Al2Lu2GeSi (100) (space group Imm2), 5.9 Å thick | PBEsol (remark: doubtful: the cell's symmetry or starting geometry may have kept it from a lower structure) | average DOS within approximately ±0.2 eV of the Fermi level 0.689 states/eV per atom
body-centered cubic Au (001), 11.6 Å thick | PW91 | average DOS within approximately ±0.2 eV of the Fermi level 0.288 states/eV per atom